Computed values

Task: estimate the DFT-PBEsol result for BaSr₃Sn₄O₁₂ (barium strontium tin oxide) (space group Im3̄m).
Answer: electron effective mass 0.18 mₑ

Q: What does PBE+D3(BJ) give for Al substituting for Ga in InGaSe2 (space group P-6m2) (1 in 8)?
A: The substitutional energy is -0.2 eV.

Q: What does DFT (r2SCAN) give for Li substituting for Na in NaNbS₂ (sodium niobium sulfide) (space group P6₃/mmc) (1/8 substitution)?
A: The substitutional energy is -0.1 eV.

Task: estimate the r2SCAN+D3(BJ) result for WReS₄ (tungsten rhenium sulfide) (space group C2/m).
Answer: mean interlayer d-spacing 6.149 Å

Q: What does MACE-MPA-0 (machine-learned potential) give for TaBi₂SbO₈ (space group Immm)?
A: The compression modulus is 149 GPa.

Q: What does DFT (r2SCAN) give for the (111) surface plane of Ru (space group Fm3̄m) (film 13.2 angstroms in thickness) (remark: doubtful: it includes the strain energy of another functional's geometry)?
A: The surface energy is 2.5 J/m².

Q: What does hybrid DFT (HSE06) give for the (010) surface plane of Os₂P₂NCl (space group Pc) (film 5.6 angstroms in thickness)?
A: The conduction band minimum below the vacuum level is 4.7 eV.

Q: What does DFT-PBEsol give for a (110) film of WMo2 (about 9 Å thick)?
A: The DOS near E_F (about ±0.2 eV) is 0.836 states/eV per atom.

Q: What does DFT-PBEsol give for the (001) surface plane of face-centered cubic Li (film 10.8 angstroms in thickness)?
A: The DOS near E_F (about ±0.2 eV) is 0.500 states/eV per atom.

Task: estimate the PET-OMAD-S (machine-learned potential) result for a neutral missing Zr atom in C15 W₂Zr (24-atom cell, W-rich growth conditions).
Answer: E_form 5.1 eV

Q: What does PET-OMat-S (machine-learned potential) give for In₃PAs₂ (space group I4̄m2)?
A: The elastic constant C44 is 36.69 GPa, the Hill-averaged Poisson ratio is 0.270, the empirical Vickers hardness estimate is 4.212 GPa, the polycrystalline P-wave velocity is 4.171 km s⁻¹, the aggregate shear-wave velocity V_S is 2.341 km s⁻¹ and the Debye temperature from elastic wave velocities is 253.7 K.

Q: What does DFT-PBEsol give for Mo₂As₂O (space group R3̄m)?
A: The DOS near E_F (about ±0.2 eV) is 0.696 states/eV per atom.